Calculated properties

[RPBE] boundary diffusion of Mo in hcp Ru along the (112̄3)[11̄00] symmetric tilt boundary (remark: the same calculation in r2SCAN missed its lab check): energy of the substitutional Mo above the most stable state of Mo there = 0.00 eV, energy of the pair of substitutional Mo and a vacancy on Ru sites above the most stable state of Mo there = 1.55 eV, energy of the Mo interstitial or interstitialcy above the most stable state of Mo there = 1.55 eV
[GGA-PBEsol] Mo grain-boundary diffusion in fcc Rh along the Σ5 (210)[001] symmetric tilt boundary (remark: the same calculation in r2SCAN missed its lab check): energy of the substitutional Mo above the most stable state of Mo there = 0.00 eV, energy of the pair of substitutional Mo and a vacancy on Rh sites above the most stable state of Mo there = 1.18 eV, energy of the Mo interstitial or interstitialcy above the most stable state of Mo there = 1.23 eV